First-principles data

Crystal; Symmetry; System; Method; Remark; Electron affinity (EA) [eV]
BeCd3S2Te2(11-20); R3m; 10.5 Å thick film; HSE12; -; 3.64
Li2TlCl3; -; thin (010)-oriented layer, film thickness ~8 Å, plane indexed on the ordered lattice, Rb replacing the outermost Tl atoms; HISS+SOC; -; 1.59
MgCd2SSe2(010); Imm2; 12.6 Å thick film; PBEsol+D3(BJ); -; 4.39
YInSe3; P21/m; (010) surface, 8.3 Å film; r2SCAN meta-GGA; -; 4.20
MgBeZn2Te4; P3m1; (11-20) surface, 6.4 Å film; r2SCAN meta-GGA; -; 3.37
dicalcium manganate; -; thin (010)-oriented layer, film thickness ~14 Å, plane indexed on the ordered lattice, Mg replacing the outermost Ca atoms; DFT-LDA; -; 5.07
B2PSb(11-20); R3m; 3.5 Å thick film; HSE06 hybrid DFT; -; 3.93
SnB2O3F2; P31m; 2D sheet, 1 monolayer; optB88-vdW; doubtful; 6.21